Simulation summary

cubic diamond (C), S–vacancy pair (VC–SC), most stable geometry for each charge state by HSE06 -> transition level above the valence band top at a hydrostatic volume change of -1.5% (0/-1) 3.777 eV, transition level above the valence band top at a hydrostatic volume change of +1.5% (0/-1) 3.627 eV, transition level above the valence band top at -2% biaxial strain in the (001) plane in the most favourable orientation (0/-1) 3.727 eV, transition level above the valence band top at +2% biaxial strain in the (001) plane in the most favourable orientation (0/-1) 3.266 eV, transition level above the valence band top at -1% strain under uniaxial stress along [110] in the most favourable orientation (0/-1) 3.734 eV, transition level above the valence band top at +1% strain under uniaxial stress along [110] in the most favourable orientation (0/-1) 3.629 eV
Si (Fd-3m) substitutionally doped with 1.5×10²¹ cm⁻³ Mg (3.12 at.%), neutral dopants in a periodic supercell, undoped r2SCAN lattice parameters, without SOC by HSE06 on r2SCAN geometries (remark: not checked against measurements; its carriers are neither clearly free nor bound; the valence band edge is ill-defined) -> shift on doping of the lowest level into which the valence band edge splits (minority spin) -0.542 eV, spectral weight of the lowest level into which the valence band edge splits (minority spin) 44 %, shift on doping of the second-lowest level into which the valence band edge splits (minority spin) 0.897 eV, spectral weight of the second-lowest level into which the valence band edge splits (minority spin) 51 %